baddeleyite-type HfO₂, P_Hf center, charge 0, spin 1/2, about C1 symmetry, nucleus: O with 1 P at 1.57 Å and 2 Hf at 2.22 to 2.26 Å, 1.57 Å from the atom with the most spin | HSE06 hybrid DFT (remark: this charge is never the stable one) | net p spin on the atom (in its PAW sphere): 0.077 electrons
cuprite (Cu₂O), Br_O center | r2SCAN meta-GGA (remark: this charge state isn't settled) | distance from the Br atom to its nearest neighbour, Cu (charge +1): 2.33 Å | displacement of the Br atom from the lattice site (charge +1): 0.84 Å | distance from the Br atom to its nearest neighbour, Cu (charge 0): 2.34 Å | displacement of the Br atom from the lattice site (charge 0): 0.90 Å
H-capped Si₀.₂₅Ge₀.₇₅(001)-2×1, reaction H* + H* → H2(g) (recombinative desorption) at the two atoms of one dimer (Si-H and Si-H), lateral cell area of 2.51 nm² | transition-state theory on HSE06-D3(BJ)//r²SCAN+rVV10 with a ωB97M-V cluster correction (remark: r2SCAN+rVV10 missed its lab check on barriers; one random arrangement of the alloy) | log10 of the rate constant of crossing the barrier in s⁻¹ (300 °C): -10.9 | log10 of the rate constant of crossing the barrier in s⁻¹ (400 °C): -7.3 | log10 of the rate constant of crossing the barrier in s⁻¹ (500 °C): -4.6
aqueous Ge-Si scission with OH⁻ as the etching species (GeH(SiH₃)(OH)-SiH₃ cluster for SiGe), associative pathway, 3 additional explicit waters, etchant concentration 1 mol/L | ωB97M-V/SMD//B3LYP-D4 (remark: this method missed its lab check; ωB97M-V's barriers for Ge and SiGe are far above those from measured etch rates) | Gibbs energy barrier at 25 °C (largest rise from the reactants or any minimum reached first): 84.8 kJ/mol | log10 of the Eyring rate per bond in s⁻¹ (25 °C, 1 mol/L of etchant): -2.1 | log10 of the second-order Eyring rate constant per bond in L mol⁻¹ s⁻¹ (25 °C, dilute limit): -2.1
alpha-quartz O₂Si, Ir_Si center, charge +2, spin 1/2, about C2 symmetry, nucleus: Ir with 4 O at 1.77 to 1.80 Å, part of the defect and with the most spin | HSE06 hybrid DFT | net spin on the atom (in its Voronoi cell): 0.476 electrons | net s spin on the atom (in its PAW sphere): 0.016 electrons | net d spin on the atom (in its PAW sphere): 0.492 electrons | net f spin on the atom (in its PAW sphere): -0.001 electrons
Co/Si-terminated CoSi(100) with adsorbed Si₃H₈ | detailed balance with unit sticking on RPBE//rev-vdW-DF2 (remark: the same calculation in rev-vdW-DF2 missed its lab check on binding energies; an adsorbate has partly split; some starts fell apart, so it may be short-lived) | log10 of the desorption rate constant in s⁻¹ (200 °C): -2.9 | log10 of the desorption rate constant in s⁻¹ (300 °C): 0.9 | log10 of the desorption rate constant in s⁻¹ (400 °C): 3.6
the gas-phase reaction SnMe3Ph → SnMe3 + Ph | a collision-limit estimate on ωB97M-V//PBE0-D3(BJ) (remark: not checked against measurements) | log10 of an upper bound on the high-pressure rate constant in s⁻¹ (200 °C): -18.1 | log10 of an upper bound on the high-pressure rate constant in s⁻¹ (300 °C): -11.7 | log10 of an upper bound on the high-pressure rate constant in s⁻¹ (400 °C): -7.1
dissociative electron ionisation of an isolated SiHFBrI molecule into SiHBrI⁺, atomic fluorine and 2 outgoing electrons | PBE0-D3(BJ)//ωB97X-D3(BJ) (remark: not checked against measurements) | thermochemical threshold energy at 0 K: 13.71 eV